Within mTASK, monoclinic Al2SeSCl2 (Pm, #6) is found to have a harmonic average of the effective mass of holes over crystal directions of 0.889 mₑ and a median optical transition energy of 10.29 eV.
Within HLE17, orthorhombic ScTaIr2Sb2 (Pmn21, #31) (remark: doubtful: the result may have an error that comes from the set-up or the analysis) is found to have a harmonic average of the effective mass of holes over crystal directions of 0.516 mₑ.
hexagonal Ga2SeS (P63mc, #186) was studied in optPBE-vdW, where its harmonic average of the effective mass of holes over crystal directions equals 0.364 mₑ.
Within DFT (r2SCAN), monoclinic LaBrClI (Pm, #6) (3/3 SL) is found to have a harmonic average of the effective mass of holes over crystal directions of 1.270 mₑ.
monoclinic LaYTa2O8 (Cm, #8) (1/1 SL) was studied in DFT (r2SCAN) (remark: doubtful), where its harmonic average of the effective mass of holes over crystal directions equals 3.246 mₑ.
trigonal MoWO6 (P3, #143) (1/1 SL) was studied in DFT-PBEsol, where its harmonic average of the effective mass of holes over crystal directions equals 5.142 mₑ and its largest normal-mode wavenumber at the simulation cell's Brillouin-zone center equals 979.4 1/cm.
monoclinic YScC3N6 (P21/m, #11) (2/2 SL) was studied in DFT-PBEsol, where its harmonic average of the effective mass of holes over crystal directions equals 1.438 mₑ and its median optical transition energy equals 5.968 eV.
Within DFT-PBEsol, cubic Mg3ZnSe4 (P-43m, #215) is found to have a harmonic average of the effective mass of holes over crystal directions of 0.415 mₑ, a Voigt–Reuss–Hill shear modulus of 17.08 GPa, a VRH Young's modulus of 46.15 GPa, a C11 of 64.88 GPa, a C12 of 44.91 GPa and a C44 of 24.47 GPa.
Within DFT-PBEsol, orthorhombic BeMgCdSSe2 (Pmn21, #31) (2/2 SL) is found to have a harmonic average of the effective mass of holes over crystal directions of 0.392 mₑ.
Within DFT (LDA), YLuH2ClI3 (P3m1) (1 + 1 superlattice) is found to have a harmonic average of the effective mass of holes over crystal directions of 1.326 mₑ.
monoclinic Cu2AlInBr8 (C2, #5) (1/1 SL) was studied in DFT-PBEsol (remark: doubtful), where its harmonic average of the effective mass of holes over crystal directions equals 2.427 mₑ.
monoclinic CaMgNbN3 (C2, #5) was studied in MS-B86bl, where its harmonic average of the effective mass of holes over crystal directions equals 0.611 mₑ.